HoIr3B2 (space group P6/mmm) was studied in r²SCAN, where its ε′(633 nm) equals 8.8 and its imaginary permittivity ε″ at 633 nm equals 17.
Pt₂Pd₅La₄ (space group P2/m) was studied in r²SCAN, where its ε′(633 nm) equals 5.7 and its imaginary permittivity ε″ at 633 nm equals 14.
Within r²SCAN, PdCu₂SiS₄ (space group I4̄2m) is found to have an ε′(633 nm) of 0.87 and an imaginary permittivity ε″ at 633 nm of 1.4.
Ti₄NSe₅ (space group C2/m) was studied in r²SCAN, where its ε′(633 nm) equals 3.8 and its imaginary permittivity ε″ at 633 nm equals 15.
Within r²SCAN, Sr2Mg6Sn3 (space group P-62m) is found to have an ε′(633 nm) of 10 and an imaginary permittivity ε″ at 633 nm of 22.
Within r²SCAN, SrHfZr2N4 (space group R3m) is found to have an ε′(633 nm) of -5.0 and an imaginary permittivity ε″ at 633 nm of 2.5.
In₄Pt₂YCa (space group Amm2) was studied in r²SCAN, where its ε′(633 nm) equals -0.60 and its imaginary permittivity ε″ at 633 nm equals 22.
La4PTe2Se (space group P2/m) was studied in r²SCAN+rVV10, where its ε′(633 nm) equals 2.6 and its imaginary permittivity ε″ at 633 nm equals 2.0.
Ni₂Co₃ (space group P4/mmm) was studied in r²SCAN, where its ε′(633 nm) equals -9.7 and its imaginary permittivity ε″ at 633 nm equals 23.
Pt3Si (space group I4/mcm) was studied in r²SCAN, where its ε′(633 nm) equals 4.4 and its imaginary permittivity ε″ at 633 nm equals 27.
RuHf₆Si₂ (space group P6̄2m) was studied in r²SCAN, where its ε′(633 nm) equals -0.52 and its imaginary permittivity ε″ at 633 nm equals 20.
Within r²SCAN, NiFeAs (space group P4/nmm) is found to have an ε′(633 nm) of 0.65 and an imaginary permittivity ε″ at 633 nm of 21.